wurtzite GaN with Sr on 25% of the cation sites and Zr on 25% of the cation sites, stress-free, one quasi-random Ga24Sr12Zr12N48 cell, uniform polarization reversal through the layered hexagonal structure; r2SCAN+rVV10; mean anion–cation relative displacement 1.126 angstrom; average effective charge carried by an anion during switching -3.07 e